Calculated properties

With r2SCAN+rVV10, we obtain for tetragonal BaCuP (space group I41md) an E_form of -0.85 eV/atom.
Calculations on orthorhombic Hg3TeS2 (space group Imm2) with r2SCAN+rVV10 yield an E_form of -0.17 eV/atom.
With r2SCAN+rVV10, we obtain for orthorhombic In(OH)F2 (space group Pnma) an E_form of -2.18 eV/atom.
With r2SCAN+rVV10, we obtain for NbPdSi (space group Pnma) an E_form of -0.73 eV/atom.